Computed values

compound & system & functional & remark & log10 θ$_{mol}$,eq (fractional, non-reactive) at 250 °C \\
\hline
amorphous SiO$_2$ surface with an OH density of 4.1 nm⁻² & Mo(C6H6)2 adsorbed on a full inhibitor layer of bis(dimethylamino)dimethylsilane (bound by SiMe2(NMe2)2 + H* → SiC4H12N* + C2H7N; 2.1 per nm²), less one molecule per cell,, 1.45 nm² cell, gas at 10 Pa & transition-state theory on optB88-vdW//r2SCAN+rVV10 & not checked against measurements; a structure isn't fully relaxed; one patch of a glass that a learned potential made; the reference layer relaxed to a lower form; the slab has a lower form; with estimated vibrations & -4.1 \\